Calculated properties

the reaction MoOF4* → MoOF3* + F* on Mo(110) precovered with 7.1 CH3 per nm², 1.12 nm² cell
functional: harmonic transition-state theory on r²SCAN+rVV10//rev-vdW-DF2
remark: the same calculation in rev-vdW-DF2 missed its lab check on clean surfaces' barriers; the layer rearranges into a higher form than its reference, and a lower one may exist; the barrier may be too high, as the path starts above the reactants' lowest state; may be too fast, as any rise to the separated fragments isn't counted
log10 of the forward rate constant in s⁻¹ (200 °C): 8.5
log10 of the forward rate constant in s⁻¹ (300 °C): 9.2
log10 of the forward rate constant in s⁻¹ (400 °C): 9.8

the reaction Rh(acac)(CO)2* → Rh(CO)2* + acac* on Rh(111) precovered with 7.6 CO per nm², 1.57 nm² cell, acac: acetylacetonate
functional: harmonic transition-state theory on RPBE//rev-vdW-DF2
remark: the barrier may be far too high, as the path may not begin at the reactant's lowest pose; the barrier may be far too high, as the top wasn't joined to the reactant; no saddle, as the path falls straight to the products; may be too fast, as any rise to the separated fragments isn't counted; the reactant is unbound in this method, so this means little
log10 of the forward rate constant in s⁻¹ (200 °C): -16.5
log10 of the forward rate constant in s⁻¹ (300 °C): -11.6
log10 of the forward rate constant in s⁻¹ (400 °C): -8.2

HCOOH(ads) → COOH(ads) + H(ads) on Ru(0001) with 1.3 nm⁻² of preadsorbed hexafluoroacetylacetonate, 1.59 nm² cell, hfac: hexafluoroacetylacetonate
functional: harmonic transition-state theory on rev-vdW-DF2
remark: this method missed its lab check on clean surfaces' barriers; an adsorbed state may be short-lived
log10 of the forward rate constant in s⁻¹ (200 °C): 9.5
log10 of the forward rate constant in s⁻¹ (300 °C): 10.0
log10 of the forward rate constant in s⁻¹ (400 °C): 10.4

dissociation step *Ir(CH2CHCH2)(CO)3 → *Ir(CO)3 + *CH2CHCH2 on the (100) facet of Ir
functional: harmonic transition-state theory on rev-vdW-DF2
remark: this method missed its lab check on barriers; it probably has a faster way to split
log10 of the forward rate constant in s⁻¹ (200 °C): 9.2
log10 of the forward rate constant in s⁻¹ (300 °C): 9.9
log10 of the forward rate constant in s⁻¹ (400 °C): 10.4
log10 of the backward rate constant in s⁻¹ (300 °C, per site at unit coverages): 4.9
log10 of the reaction probability per collision from the gas (300 °C): 0.0

reaction Ru(CO)* → Ru* + CO* on Al-terminated RuAl(100) precovered with 16.7 O per nm², 1.07 nm² cell
functional: harmonic transition-state theory on RPBE//rev-vdW-DF2
remark: the surface itself rearranges; the layer rearranges into a lower form than its reference; the layer has a lower arrangement that the search missed; counts from the reactant's rearranged layer; the top may be too high, as its layer is in a higher form than the reactant's; only an estimate, as no saddle converged; may be too fast, as any rise to the separated fragments isn't counted
log10 of the forward rate constant in s⁻¹ (200 °C): -3.4
log10 of the forward rate constant in s⁻¹ (300 °C): -0.6
log10 of the forward rate constant in s⁻¹ (400 °C): 1.5

reaction NiCp(NO)* → Ni(cyclo[CCHCHCHCH])(NO)* + H* on Al/Ni-terminated NiAl(110) precovered with 6.4 CH3 per nm², 0.94 nm² cell
functional: harmonic transition-state theory on optB88-vdW//rev-vdW-DF2
remark: the same calculation in rev-vdW-DF2 missed its lab check on clean surfaces' barriers; the layer rearranges into a higher form than its reference, and a lower one may exist; may be too fast, as any rise to the separated fragments isn't counted
log10 of the forward rate constant in s⁻¹ (200 °C): -11.8
log10 of the forward rate constant in s⁻¹ (300 °C): -7.5
log10 of the forward rate constant in s⁻¹ (400 °C): -4.4
log10 of the reaction probability per collision from the gas (300 °C, if the layer doesn't block it): -9.3